Formula & Symmetry & System & Method & Remark & Result \\
\hline
O$_8$SbTaY$_2$ & P2, no. 3 & - & DFT (PBE) & - & m$_e$* 1.00 m0 \\
GePt & - & slab cut parallel to the (010) plane, thickness: approx. 7 Å & WC & - & near-Fermi-level density of states (DOS, window half-width ≈ 0.2 eV) 0.426 states/eV per atom \\
C$_3$NbTa$_2$ & C2/m, no. 12 & - & optB88-vdW & - & near-Fermi-level density of states (DOS, window half-width ≈ 0.4 eV) 0.322 states/eV per atom \\
V2CoNiSi2 & P-4m2 & - & DFT-LDA & doubtful & near-Fermi-level density of states (DOS, window half-width ≈ 0.4 eV) 0.768 states/eV per atom \\